Computed values

Compound & System & Method & Height gain of the SiCl after 9.72 fs [angstrom] & Height gain of the SiCl after 20.2 fs [angstrom] & Height gain of the SiCl after 33.86 fs [angstrom] & Height gain of the SiCl after 50.64 fs [angstrom] & Height gain of the SiCl after 69.3 fs [angstrom] & Height gain of the SiCl after 91.64 fs [angstrom] \\
\hline
dimerized Si(100) (2×1) with a single Cl chemisorbed on every dimer atom & recoil ejection of SiCl from the surface, 9.525 eV center-of-mass recoil of SiCl along the outward normal, with its Si atom 1.94 Å below the highest atom and 3 Si-Si bonds to the substrate, cell area 1.18 nm², T = 0 K, one trajectory & r²SCAN molecular dynamics & 0.51 & 1.01 & 1.55 & 2.07 & 2.55 & 3.03 \\